DFT results

compound & system & method & breaking C-O bond distance at the TS [angstrom] & magnitude of the imaginary vibrational wavenumber at the saddle point, slab kept rigid [cm⁻¹] & transition-state net Bader charge of the adsorbate [e] & ZPE difference between transition state and initial state [eV] \\
\hline
elementary step HCHO* → CH₂* + O* on the Ir(111) surface precovered by 2.5 Me-amd nm⁻² & 1.61 nm² cell, Me-amd: N,N'-dimethylacetamidinate & rev-vdW-DF2 & 2.19 & 335 & -0.80 & -0.07 \\
surface reaction CHOH* → CH* + OH* on η2 CuAl(001) (Al/Cu termination, b < c < a setting) & - & rev-vdW-DF2 & 2.06 & 308 & -1.80 & -0.08 \\
the reaction acac* → CH3CCHC(CH3)O* + O* on Al/Ru-terminated RuAl(110) & acac: acetylacetonate & rev-vdW-DF2 & 1.94 & 327 & -2.15 & -0.07 \\
the reaction HCHO* → CH2* + O* on Ru(0001) precovered with 1.3 dmbd per nm² & 1.59 nm² cell, dmbd: 2,3-dimethylbutadiene & rev-vdW-DF2 & 2.07 & 412 & -0.91 & -0.08 \\